DFT results

At the EAM (force field) level, Ta4CuAg3Al4 in P2/m (remark: doubtful: it relaxed to a cell whose proportions differ from the given one's by over 8%) shows an atomic volume of 16.9 Å^3/atom.